Interstitial F in ZrO2 (space group Pca21) was studied in HSE06, where its closest fluorine–zirconium distance, charge state -1 equals 2.17 angstrom.